At the r2SCAN+rVV10 level, Fe1 Nb2 Ni9 (No. 123) (same cell size and shape as Zr2FeNi9) shows a net moment of 0.41 μB per atom.
At the PBEsol+U level, Fe2 Mg1 O9 Sr3 (No. 164) ((0001)-plane biaxial strain: -3%) shows a net moment of 0.00 μB per atom.
According to LDA (VWN), B19 TiAu (No. 51) (-0.75% strain applied along the [010] axis) has a net moment of 0.20 μB per atom.
According to r2SCAN+rVV10, Co6 Mn1 Mo1 (No. 187) (remark: doubtful) has a net moment of 1.25 μB per atom.
According to PBE+U, Bi1 Cr7 O12 (No. 12) has a net moment of 1.05 μB per atom.
According to DFT-PBEsol, Al1 Mn3 Ta2 (No. 65) ((001)-plane biaxial strain: -1.2%) has a net moment of 0.29 μB per atom.
According to DFT-r2SCAN, Cr1 Cu2 N1 Zn1 (No. 123) ((001)-plane biaxial strain: -1.5%) has a net moment of 0.60 μB per atom.
According to MS-B86bl, Al4 Cu1 Mn3 (No. 47) ((001)-plane biaxial strain: +1.2%) has a net moment of 0.88 μB per atom.